Calculated properties

Within PBEsol, InAlPAs (space group R3m) (-1% biaxial strain in the (10-10) plane) is found to have a strain normal to the (10-10) plane of 0.757 %.
Within PBE, ordered Hf<sub>0.75</sub>Ti<sub>0.25</sub>N (space group R-3m) (+1.6% biaxial strain in the (10-10) plane) is found to have a strain normal to the (10-10) plane of -1.064 %.
ordered Sn<sub>0.25</sub>Ge<sub>0.75</sub>Te (space group R-3m) (+0.8% biaxial strain in the (10-10) plane) was studied in PBEsol, where its strain normal to the (10-10) plane equals -0.542 %.
LiMoN<sub>2</sub> (space group R3m) (-1% biaxial strain in the (10-10) plane) was studied in PBE, where its strain normal to the (10-10) plane equals 0.422 %.